| crystal | symmetry | case | functional | remark | result |
|---|---|---|---|---|---|
| O_i near the a-Al2O3/bixbyite In2O3(001) interface | - | 7.5 Å into the bixbyite In2O3 from interface 1, bonded to 1 In + 2 O at charge +2, bonded to 4 In at charge -2 | HSE06 | one site in one model; one charge is only metastable; the defect moves or rebonds away from this site; its depth differs with its charge; this method missed its lab check | (0/-1) charge-transition level measured from the valence-band top of bixbyite In2O3 2.88 eV; transition level below conduction band of bixbyite In2O3 (0/-1) -0.27 eV; thermodynamic charge-state transition energy (0/-1) measured from the valence band top of amorphous Al2O3 2.97 eV; E_CBM(a-Al2O3) − ε(0/-1) 2.47 eV |
| a-In–Ga–Zn–O with cation ratio In:Ga:Zn = 1:4:1 | - | O atom (bonded to 1 In and 2 Ga; 3.98 Å from the defect) at interstitial H (charge -1; as a hydroxyl; nearest metals Ga at 2.4 Å, Ga at 2.7 Å, In at 2.8 Å, In at 3.0 Å and Ga at 3.1 Å) | HSE06 on r2SCAN geometries | such values missed their lab check; a learned potential made the glass; metals trap two of the electrons, and in HSE06 such forms are almost never as stable as charge +1 | ¹⁷O quadrupole coupling C_Q (eQV_zz/h) 4.01 MHz |
| monoclinic HfO2 | #14 | iron at an interstitial site (Fe(i)), net spin 3 μB at charge +3 and 4 μB at charge +2 | HISS | this method missed its lab check | triple donor level (+3/+2) above Ev 2.12 eV; triple donor level (+3/+2) below Ec 4.46 eV |
| chlorine-passivated Si0.5Ge0.5(100)-2×1 surface (one Cl on each dimer atom) | - | surface Si atom (bonded to Cl, Si and 2 Ge, and to N of the adsorbate; 1.9 Å below the adsorbate-free surface's top heavy atom) beside intact adsorbed aniline, coverage 0.82 per nm² | r2SCAN+rVV10 | one random arrangement of the alloy | length of the Si–Cl bond 2.19 Å; interatomic distance between bonded Si atoms 2.36 Å; shortest Si–Ge bond length 2.43 Å; longest Si–Ge bond length 2.62 Å; silicon–nitrogen bond distance to the adsorbate 1.99 Å |
| a bilayer of GaSe-type GaInSe2 (Se-Ga-In-Se from the bottom) in AbbA BaaB stacking | - | sites lettered from the bottom, anions in capitals | rev-vdW-DF2 | not checked against measurements | valence-band maximum (VBM) vs. vacuum above the slab -5.969 eV; conduction band edge Ec relative to the vacuum level on the upper side -5.026 eV |
| amorphous ternary oxide containing indium and gallium in a mole ratio of 3 to 1 | - | In atom (neighbours O at 2.03, 2.04, 2.05 and 2.10 Å; nearest metal Ga at 3.14 Å; 2.17 Å from the defect) at an O vacancy (charge +2; the missing O was bonded to 3 In; nearest metals In at 2.2 Å, In at 2.3 Å, In at 2.4 Å, Ga at 3.6 Å and Ga at 3.8 Å) | HSE06 on r2SCAN geometries | such values missed their lab check, which had only other elements; a learned potential made the glass; includes a lasting rearrangement of the glass | ¹¹⁵In quadrupole coupling C_Q (eQV_zz/h) 191 MHz; quadrupolar asymmetry 0.82 |
| bare Cu(110) substrate | - | ordered monolayer of the thiol C6H6S (R-SH → RS* + ½ H2, R = phenyl), 3.72 molecules per nm², 1 per cell | rev-vdW-DF2 | not checked against measurements | work function of the bare surface 4.74 eV |
| bare monoclinic ZrO2(001) | - | etch step *Zr + *OH + HCl(g) → *Zr-Cl + H2O(g) (HCl turning OH into H2O; once the site has reacted with 1 HCl), 1.07 nm² cell | r2SCAN+rVV10 | not checked against measurements; the reference surface relaxed to a lower form; the surface is metastable, as it has a lower form | adsorption energy of the pre-reaction complex (negative if exothermic) -0.63 eV; reaction energy ΔEr (free reactants → free products) -0.14 eV; ΔE_rxn from isolated reactants to adsorbed products (before desorption) -0.30 eV |
| bare Pt(111) substrate | - | ordered monolayer of the phosphonic acid C2H7O3P (R-PO(OH)2 → RPO3H* + ½ H2, R = ethyl), 5 molecules per nm², 1 per cell | rev-vdW-DF2 | includes a rearrangement of the surface | average number of bonds to the surface 2 per molecule; bond length ⟨r(O_mol–Pt_surf)⟩ 2.17 Å |
| α-cristobalite SiO2(101) surface with 4.9 single silanols/nm² | - | etch step (*O)3SiF + HCl(g) + H2O(g) → (*O)2SiClF + *OH + H2O(g) (HCl breaking the Si-O back bond, with H2O as the proton's relay), 1.63 nm² cell | HSE06-D3(BJ)//r2SCAN+rVV10 | r2SCAN+rVV10 missed its lab check on barriers; a better way to the gas may need less; a higher saddle may lie on the way; a proton is already shared or passed in the adsorbed state | overall reaction barrier, taken as the greatest climb from any state to a later one on the energy profile including desorption 2.16 eV |
| adsorbed XeF2 on clean GaAs(110) | - | coverage 0.74 per nm², reacted: split into Xe (unbound), F (on Ga) and F (on As), 2 Xe-F bonds opened | RPBE-D3//r2SCAN+rVV10 | the same calculation in r2SCAN+rVV10 missed its lab check | reactive adsorption energy E_ads vs. gas-phase adsorbate (more negative = stronger binding) -4.63 eV |
| surface reaction CH3OH(ads) + O(ads) → CH3O(ads) + OH(ads) on Mo(110) bearing 10.7 preadsorbed O per nm² | - | 1.12 nm² cell | r2SCAN+rVV10//rev-vdW-DF2 | the same calculation in rev-vdW-DF2 missed its lab check on clean surfaces' barriers; the layer rearranges into a lower form than its reference; the layer has a lower arrangement that the search missed; the layer rearranges into a higher form than its reference, and a lower one may exist | reverse activation barrier from the separately adsorbed products 1.52 eV |